Within transition-state theory on ωB97M(2)//PBE0-D3(BJ), the gas-phase reaction Ge(OiPr)4 → Ge(OH)(OiPr)3 + propene (remark: not checked against measurements) is found to have a base-10 logarithm of the high-pressure limiting rate constant (in s⁻¹) at 200 °C of -13.1, a base-10 logarithm of the high-pressure limiting rate constant (in s⁻¹) at 300 °C of -8.3 and a base-10 logarithm of the high-pressure limiting rate constant (in s⁻¹) at 400 °C of -4.9.

oxygen adatom on a clean nickel (111) surface (surface concentration 1.20E14 cm-2) was studied in rev-vdW-DF2, where its minimum O-Ni distance between adsorbate O and surface Ni equals 1.82 Å.